r2SCAN+rVV10 predicts that SrAl2Br8 in P2/c has a nearest-neighbour Al–Br distance of 2.31 angstrom and a nearest-neighbour Sr–Br distance of 3.17 angstrom.
r2SCAN with HSE06 band edges predicts that potassium-site silver (Ag(K)) in K₃P₆N₁₁ in P4₁32, #213 (position 4a, x/a = 0.38, y/b = 0.38, z/c = 0.38) has a zero-phonon energy for hole capture at a centre of charge -1 of 3.71 eV, a relaxation energy E_rel (hole capture, initial charge -1) of 1.30 eV, an emission peak energy for radiative hole capture in charge state -1 of 2.42 eV and a photoluminescence linewidth at 300 K for recombination of a valence-band hole with the defect in charge state -1 of 0.66 eV.